Computed values

silanol-terminated SiO2 (α-cristobalite, (101) face) with 4.9 single ≡Si–OH sites per nm², C atom (in C5H14OSbSeSi; bonded to 3 H and Si; one of 3 alike) of the adsorbed product of the step O-Sb(OEt)2* + Se(SiMe3)2 → O-Sb(OEt)(Se(SiMe3))* + SiMe3(OEt) (earlier: Sb(OEt)3 binds at O-H and loses OEt as EtOH), θ = 0.61 nm⁻² | r2SCAN ΔSCF on r2SCAN+rVV10 geometries (remark: not checked against measurements; the product may have lower forms) | initial-state part of the C 1s shift (relative to C bonded to 3 H and Si in gaseous Se(SiMe3)2): 0.50 eV